* Ir(111)-(2×2) with 0.25 ML of O in fcc sites, surface O atom (bonded to Ir, and to Si of the adsorbate; 0.8 Å above the adsorbate-free surface's top heavy atom) beside reacted SiH2 (split into SiH (on Ir and O) and H (on Ir)), areal coverage of 0.98 per square nanometer: r²SCAN+rVV10 (remark: other products may be lower) internuclear distance of the oxygen-iridium bond 2.07 Å, interatomic distance of the O-Si bond (substrate to adsorbate) 1.62 Å